Formula, System, Theory, Remark, Limiting margin for splitting neutral water by HSE06 at the most stable face [eV]
tetragonal KNbO3 (100) surface, against: water, "band alignment (HSE06, as a correction to r2SCAN+rVV10)", about 0.9 eV less on a face of like energy; a learned potential puts a cut that couldn't be used 0.21 J/m² lower, 0.37